PW91 gives a Sn dopant on an Al site in AlInP2 [No. 115] (1 in every 8 substituted) (remark: doubtful: it includes the strain energy of another functional's geometry) a substitution energy of 2.18 eV.

When BN (cubic, F-43m) is measured, the electron affinity is -0.3 eV. HSE06@PBE predicts that a two-dimensional crystal of BN [No. 42] (thickness of 5 layers) has an electron affinity of 1.61 eV.

DFT (PBE) gives Al4P2AsSb [No. 25] a volume of 23.6 Å³ per atom.

HSE06@PBE gives a Mg3Se2S(010) slab [No. 36] (7.2-Å-thick slab) an electron affinity of 3.14 eV.

DFT (PBEsol) predicts that ZnCaC2O6 [No. 148] has a formation energy of -1.93 eV per atom.

PBE+D4 gives a LaO(110) slab [No. 225] (9.0-Å-thick slab) a density of states within about 0.2 eV of the Fermi level of 0.690 states/eV per atom.

HSE06@PBE predicts that AlInO3 [No. 12] has a theoretical band gap of 4.27 eV.

DFT (PBEsol) gives a neutral Li interstitial in monoclinic ZrO2 [P21/c] (24-atom cell) a largest shift of a host atom of 0.203 Å.